1. MgO (magnesium monoxide) (Fm-3m), oxygen vacancies, neutral: r2SCAN (remark: a lower structure may have been missed; this charge state may not be the stable one) vacancy–Mg distance (6 nearest Mg atoms) 2.11 Å
2. neutral O atom interacting with a neutral Ca atom in vacuum, lowest electronic state found, head-on collision, by centre-of-mass energy: scalar-relativistic r²SCAN (remark: not checked against measurements) r_min(E = 1 eV) 1.320 Å, r_min(E = 3 eV) 1.265 Å, r_min(E = 10 eV) 1.133 Å, r_min(E = 30 eV) 0.952 Å, r_min(E = 100 eV) 0.744 Å, r_min(E = 300 eV) 0.560 Å
3. an O vacancy in amorphous Ga-Zn oxide (Ga:Zn = 5:1), mean over samples, Fermi level at the conduction band minimum, against ½O2: HSE06 (remark: a learned potential made the glass; not checked against measurements) formation energy of the most stable site plus percolation barrier for migration, charge +2 5.11 eV
4. RuSi (Pm-3m), interstitial B: RPBE (remark: not checked against measurements) ΔE_f relative to the most stable B site (Ru-rich limit set by E_f = 0 for a native defect) 1.36 eV, ΔE_f relative to the most stable B site (Si-rich limit set by E_f = 0 for a native defect) 0.37 eV, ΔE_f relative to the most stable B site (midpoint chemical potentials) 0.74 eV
5. gas-phase dissociation SiH2(NHtBu) → SiH2 + NHtBu: CCSD(T)//ωB97X-D3(BJ) (remark: not checked against measurements) 0 K bond dissociation energy 3.21 eV
6. bixbyite In2O3 (Ia-3), Ga on In's site next to N on O's site, charge -1, C1 symmetry, local vibrational mode: the only one: PBEsol at r²SCAN's lattice (remark: its lab check passed, but had no case like this) harmonic vibrational frequency 671 cm⁻¹
7. hydrogenated amorphous silicon carbonitride (SiCN:H) with 39% H (modelled as Si36N22C28H54), reaction Si-H + H2O → Si-OH + H2 of one molecule with one Si-H bond, at one 1.49 Å bond picked as typical, with the attacked Si bonded to 1 H, 1 N and 2 C, and the leaving H to 1 Si: r²SCAN on r²SCAN+rVV10 geometries (remark: barely checked against measurements; the glass is a bond-switching model; probably about 0.2 eV too low, to judge by coupled cluster on molecules) barrier height ΔE‡ relative to the infinitely separated molecule and glass 1.67 eV, transition-state energy above the molecule's lowest state beside the bond 2.15 eV
8. Ge-terminated Si(001)-(2×1), clean apart from the reaction site, with Ge as the top atomic layer, reaction Ge2H5* → GeH2* + GeH3* (decomposition of an adsorbed fragment; the group's GeH3 moves to a surface Ge atom that is three or more bonds from its site, and its Ge atom bonds to a surface Ge atom that is bonded to its site) at the two atoms of one dimer (Ge-Ge2H5 and Ge-H), 2.36 nm² cell: HSE06-D3(BJ)//r²SCAN+rVV10 (remark: r2SCAN+rVV10 missed its lab check on barriers; a lower path may exist; other bonds change too) barrier height 2.37 eV, barrier for the back reaction out of an intermediate 3.16 eV